Computed values

Q: What does r2SCAN+rVV10 give for Bi2Mg6Al3SbTe6 (space group P31m)?
A: The energy above competing phases is 41 meV/atom.

Q: What does r2SCAN give for triclinic Sc7Ti4N12 (space group P-1)?
A: The energy above competing phases is 25 meV/atom and the states at Fermi level is 0.11 per eV per atom.

Q: What does r2SCAN give for orthorhombic LaBO3 (space group Cmcm)?
A: The energy above competing phases is 42 meV/atom.

Task: estimate the HSE06 result for monoclinic Na2BiNbO6 (space group P21/c).
Answer: energy above competing phases 47 meV/atom

Q: What does r2SCAN give for PrBiHf2O7 (space group P21) (remark: with spin-orbit coupling)?
A: The energy above competing phases is 31 meV/atom.

Task: estimate the r2SCAN result for BeSiS3 (space group P42/mnm).
Answer: energy above competing phases 34 meV/atom

Task: estimate the r2SCAN+rVV10 result for Ag2Au2SiSe4 (space group C2).
Answer: energy above competing phases 31 meV/atom

Task: estimate the r2SCAN result for trigonal BiGeAsO6 (space group P312).
Answer: energy above competing phases 14 meV/atom

Task: estimate the r2SCAN+U result for orthorhombic KCuO2 (space group Pmmm).
Answer: energy above competing phases 29 meV/atom

Q: What does r2SCAN+rVV10 give for tetragonal MgBi2 (space group I4122) (remark: with spin-orbit coupling)?
A: The energy above competing phases is 75 meV/atom.

Q: What does r2SCAN give for monoclinic Al6As4O15 (space group C2/c)?
A: The energy above competing phases is 31 meV/atom.

Q: What does r2SCAN give for orthorhombic ZrSnO4 (space group Cmmm)?
A: The energy above competing phases is 41 meV/atom.

Task: estimate the rev-vdW-DF2 result for CuTe5 (space group Cmcm).
Answer: energy above competing phases 46 meV/atom and states at Fermi level 0.56 per eV per atom

Task: estimate the r2SCAN result for monoclinic Sc17Ti18N36 (space group C2/m).
Answer: energy above competing phases 14 meV/atom, cohesive energy 6.61 eV/atom and states at Fermi level 0.26 per eV per atom

Task: estimate the r2SCAN result for monoclinic LaTaO4 (space group P21/c).
Answer: energy above competing phases -51 meV/atom

Task: estimate the r2SCAN result for rhombohedral Hf3Ta4Mo4Re (space group R3m).
Answer: energy above competing phases 65 meV/atom and states at Fermi level 0.40 per eV per atom

Q: What does r2SCAN+D4 give for trigonal Li4Ag2Te3 (space group P-3m1)?
A: The energy above competing phases is 19 meV/atom.

Task: estimate the r2SCAN result for Y2Au2Sn (space group P42/mnm) (remark: with spin-orbit coupling).
Answer: energy above competing phases 46 meV/atom

Q: What does r2SCAN give for tetragonal HgGaAlSiAs4 (space group I-4)?
A: The energy above competing phases is 56 meV/atom.

Q: What does r2SCAN give for hexagonal W3B5 (space group P-62m) (remark: with spin-orbit coupling)?
A: The energy above competing phases is 125 meV/atom.

Q: What does r2SCAN give for monoclinic ordered Zr0.5Ti0.5O2 (space group P2/c)?
A: The energy above competing phases is 5 meV/atom.

Task: estimate the r2SCAN+rVV10 result for cubic V6SiAs (space group Pm-3).
Answer: energy above competing phases -6 meV/atom and states at Fermi level 1.11 per eV per atom

Q: What does r2SCAN+U give for tetragonal Cu2ZnNiO4 (space group P4122)?
A: The energy above competing phases is 73 meV/atom.

Q: What does r2SCAN give for monoclinic MnHg2In4Pb2 (space group C2/m) (remark: with spin-orbit coupling)?
A: The energy above competing phases is 72 meV/atom.